r²SCAN+rVV10//rev-vdW-DF2 predicts that the reaction AlCpI2* → AlCpI* + I* on Al-terminated NiAl(100) (remark: the same calculation in rev-vdW-DF2 missed its lab check) has a transition-state level on the energy profile, with the gas-phase reactant as zero of -3.36 eV.
RPBE//rev-vdW-DF2 predicts that the elementary step CH₃OH* → CH₃O* + H* on EtCp-covered Ir(111) (1.9 EtCp nm⁻²) (slab cell with a surface area of 1.61 nm²) (remark: any barrier to entering the layer is left out) has a transition-state level on the energy profile, with the gas-phase reactant as zero of 1.17 eV.
optB88-vdW//rev-vdW-DF2 gives scission of surface-bound RuCl₂(CO)₃ into surface-bound RuCl₂(CO)₂ and CO on Ru(0001) predosed with Si to 11.8 atoms/nm² (slab cell with a surface area of 1.02 nm²) (remark: the same calculation in rev-vdW-DF2 missed its lab check on clean surfaces' barriers; the layer has a lower arrangement that the search missed; the barrier may be too high, as the path starts above the reactants' lowest state; the surface itself rearranges; the layer rearranges into a lower form than its reference) a transition-state level on the energy profile, with the gas-phase reactant as zero of -2.39 eV and a transition-state energy relative to that on the clean surface, both referenced to the gas phase of 2.15 eV.
optB88-vdW//rev-vdW-DF2 predicts that the reaction Rh(EtCp)(cod)* → Rh(EtCp)* + cod* on Rh(211) precovered with 1.1 (EtCp) per nm² (1.78 nm² cell, cod: 1,5-cyclooctadiene) (remark: the same calculation in rev-vdW-DF2 missed its lab check on clean surfaces' barriers; DFT didn't follow the whole path) has a transition-state level on the energy profile, with the gas-phase reactant as zero of -2.47 eV.
rev-vdW-DF2 predicts that the reaction MoHCp(CO)3* → MoHCp(CO)2* + CO* on Mo(110) precovered with 1.7 (Cp) per nm² (1.75 nm² cell) (remark: this method missed its lab check on clean surfaces' barriers; an earlier saddle may be higher) has a transition-state level on the energy profile, with the gas-phase reactant as zero of -5.51 eV.
RPBE//rev-vdW-DF2 predicts that the reaction CpH* → (Cp)* + H* on Al/Cu-terminated θ-CuAl2(101) has a transition-state level on the energy profile, with the gas-phase reactant as zero of 0.70 eV.
RPBE//rev-vdW-DF2 gives the reaction AlH3(N(CH3)3)* → AlH3* + N(CH3)3* on Al-terminated Al3Ti(110) precovered with 6.4 I per nm² (slab cell with a surface area of 1.4 nm²) (remark: the layer has a lower arrangement that the search missed; any barrier to entering the layer is left out; only an estimate, as no saddle converged) a transition-state level on the energy profile, with the gas-phase reactant as zero of 0.70 eV.
RPBE//rev-vdW-DF2 predicts that the surface reaction SiH₂Cl₂* → SiHCl₂* + H* on silicon-terminated TaSi₂(101̄2) precovered with 7.9 CH₃O/nm² (slab cell with a surface area of 1.53 nm²) (remark: the layer has a lower arrangement that the search missed; the surface itself rearranges; counts from the reactant's rearranged layer; the top may be too high, as its layer is in a higher form than the reactant's; the search may have missed a lower arrangement of the layer; may include a further rebuilding of the surface; the barrier may be too low, as DFT didn't follow the whole path) has a transition-state level on the energy profile, with the gas-phase reactant as zero of 2.30 eV.